1. rhombohedral NbTiHfSe$_{6}$ [R3, #146]: vdW-DF-cx formation energy -1.09 eV per atom
2. SrS4 [P2/m]: MACE-MPA-0 (machine-learned potential) (remark: doubtful) formation energy -0.66 eV per atom
3. rhombohedral Zn$_{2}$CdBe$_{2}$Te$_{5}$ [R3m, #160]: optB88-vdW formation energy -0.38 eV per atom
4. tetragonal PbLiSb [P4/nmm, #129]: r²SCAN formation energy -0.39 eV per atom
5. cubic InPdPtSc [F$\bar{4}$3m, #216]: BEEF-vdW formation energy -0.87 eV per atom
6. Hg4ZnS4Se [R3m]: mBEEF formation energy -0.28 eV per atom
7. zircon-type ScPO4 [I41/amd]: SCAN+rVV10 formation energy -3.30 eV per atom
8. CuAg [P-3m1]: RPA@r²SCAN formation energy 0.08 eV per atom
9. Gd2Co2Si5Ge [Amm2]: r²SCAN formation energy -0.60 eV per atom
10. trigonal HfSSe [P$\bar{3}$m1, #164]: rVV10 formation energy -1.49 eV per atom
11. orthorhombic Ga$_{3}$Ni$_{3}$Co$_{3}$ZrHf$_{2}$ [Imm2, #44]: GGA-PBEsol formation energy -0.51 eV per atom
12. HgMg5S3Se3 [P3m1]: r²SCAN+D3(BJ) formation energy -1.33 eV per atom